Computed values

At the r2SCAN level, Li$_\text{Ta}$ in 211 MAX phase Ta$_{2}$AlC (1 in every 16 substituted) (remark: doubtful) shows a ΔE$_{sub}$ of 1.5 eV.
At the optB88-vdW level, CaMg$_{5}$Cu$_{2}$ [No. 71] shows a density of states within about 0.4 eV of the Fermi energy of 0.481 states/eV per atom.
At the r2SCAN level, SrZrSbAsO8 [Cm, #8] shows a conduction-band effective mass of 0.64 m_e.
According to MACE-MPA-0 (machine-learned potential), neutral V$_\text{Ca}$ in Ca$_{2}$BiO$_{4}$ [No. 227] (56-atom supercell, elemental reference states) has an E$_{form}$ of 7.2 eV.
According to PET-OMAD-S (machine-learned potential), the (110) surface of ScZrRuIr [F-43m] (6.8 Å film) has a surface energy σ of 2.1 J m⁻².
According to PBEsol, Co$_{2}$PtRh$_{12}$ [No. 87] has a cell volume per atom of 13 Å³ per atom.
According to r2SCAN, neutral V$_\text{Ni}$ in ScNi$_{4}$As$_{2}$ [No. 136] (simulation box of 28 atoms) has a density of states within about 0.4 eV of the Fermi energy of 0.726 states/eV per atom.
According to PBEsol, BaHCl$_{2}$ [No. 10] has a ⟨ε$_{∞}$⟩ of 3.156 and a static refractive index n(0) averaged over directions of 1.777.
According to r2SCAN+SOC, Cd$_\text{Ca}$ in CaHf$_{3}$N$_{4}$ [No. 194] (1 in every 6 substituted) has a density of states within about 0.4 eV of the Fermi energy of 0.232 states/eV per atom.
According to HSE06, Mg substituting for Ge in Hf3Ge2 [P4/mbm] (1 in 12) has a ΔE$_{sub}$ of 3.0 eV.
At the LAK level, BaAlAsPO$_{8}$ [No. 156] (remark: doubtful: it includes the strain energy of another functional's geometry) shows an E$_{f}$ of -2.4 eV per atom.
According to HISS+SOC, Li$_{2}$TeCl$_{6}$ [No. 162] has a conduction-band effective mass of 1.18 m_e.
According to vdW-DF3-opt2, YScTi$_{2}$V$_{2}$Ir$_{4}$ [No. 21] has an E$_{f}$ of -0.6 eV per atom.
According to r2SCAN, AuInSn [C2/m] has a density of states within about 0.4 eV of the Fermi energy of 0.415 states/eV per atom, a G$_{Hill}$ of 11.72 GPa, an E$_{Hill}$ of 32.93 GPa, a Poisson's ratio (Voigt–Reuss–Hill average) of 0.405, a polycrystalline longitudinal elastic wave velocity v$_{l}$ of 2.763 km/s and a polycrystalline transverse sound velocity of 1.103 km/s.
At the r2SCAN level, S substituting for N (site 1 of 2) in ScHf5N6 [C2/m] (1 in 18) shows a density of states within about 0.4 eV of the Fermi energy of 0.293 states/eV per atom.
At the r2SCAN+SOC level, neutral V$_\text{Ag}$ in ScZrIrAg [No. 216] (32-atom supercell, elemental reference states) (remark: doubtful: it includes the strain energy of another functional's geometry) shows an E$_{form}$ of 0.1 eV.
At the rev-vdW-DF2+U level, BaMnS$_{2}$O$_{8}$ [No. 150] shows a largest on-site spin moment of 4.689 Bohr magnetons.
According to r2SCAN, a neutral Mn vacancy in VMnIr2 [P4/mmm] (32-atom cell) (remark: doubtful: the cell, or its vacuum, may be too small for this result) has a largest on-site spin moment of 3.448 Bohr magnetons.
According to r2SCAN+D3(BJ)-ATM, Bi substituting for Se (site 3 of 4) in In3GaSe4 [R3m] (1 in 16) (remark: doubtful: it includes the strain energy of another functional's geometry) has a ΔE$_{sub}$ of 1.9 eV.
At the PBEsol level, S$_\text{P}$ in SrRh$_{2}$P$_{2}$ [No. 139] (1 in every 10 substituted) shows a ΔE$_{sub}$ of 0.4 eV.
At the r2SCAN level, Al$_{3}$InNPAs$_{2}$ [No. 25] shows an E$_{f}$ of -0.6 eV per atom.
According to r2SCAN, the (101) surface of americium oxychloride [No. 129] (10.2-Å-thick slab) has a largest on-site spin moment of 5.433 Bohr magnetons.
According to r2SCAN-L, a sheet of ScHf3Te8 [C2/m] (2 layers) (remark: doubtful) has a vacuum work function of 5.4 eV.
At the r2SCAN level, a neutral Li interstitial in Ca2SnGeSe4 [P2/m] (32-atom cell) shows a maximum host-atom displacement of 0.564 angstrom.
At the HSE12s level, the (11-20) surface of CdGaSbTe [No. 160] (4.4-Å-thick slab) shows a theoretical smallest valence-to-conduction band gap at the same k-point of 2.384 eV.
According to r2SCAN, neutral V$_\text{Al}$ (next to 4 As) in Al$_{3}$As$_{2}$Sb [No. 186] (simulation box of 48 atoms) has an average displacement of first-nearest-neighbor atoms away from the defect site of -0.057 angstrom and a maximum host-atom displacement of 0.125 angstrom.
At the HSE06 level, Sr$_\text{Cd}$ in cadmium selenide [No. 225] (1 in every 16 substituted) shows a theoretical largest energy gap near the Fermi level of 0.309 eV and a theoretical ε(lowest unoccupied) − ε(highest occupied) of 0.309 eV. In the lab, undoped CdSe (hexagonal, P63mc) shows a band gap of 1.74 eV.
According to r2SCAN, W$_\text{Sn}$ in NaCl-type tin telluride (1 in every 16 substituted) has a lattice parameter a of 6.330 angstrom, a ⟨d$_{NN}$⟩ (dopant site, 6-fold coordination) of 2.890 angstrom and a relative variation of the volume per atom of -1.915 %.
At the r2SCAN level, the (11-20) surface of ordered In$_{0.5}$Ga$_{0.5}$P$_{0.25}$Sb$_{0.75}$ [No. 156] (10.8-Å-thick slab) shows a valence band maximum below the vacuum level of 4.9 eV.
At the PET-OMat-S (machine-learned potential) level, neutral W$_\text{Mo}$ (next to 1 Mo and 7 W) in TaW$_{8}$Mo$_{3}$ [No. 12] (36-atom supercell, elemental reference states) shows an E$_{form}$ of 0.0 eV.
According to EAM (force field), Ta$_{3}$W$_{4}$ [No. 139] has a G$_{Hill}$ of 110.7 GPa, an E$_{Hill}$ of 289.7 GPa, an elastic stiffness constant C$_{11}$ of 373.1 GPa, an elastic stiffness constant C$_{12}$ of 188.6 GPa, an elastic stiffness constant C$_{13}$ of 191.4 GPa and an elastic stiffness constant C$_{33}$ of 375.7 GPa.
According to PBEsol, Mg$_{7}$PbGe$_{4}$ [No. 12] (close dopant pair) has a density of states within about 0.4 eV of the Fermi energy of 0.307 states/eV per atom.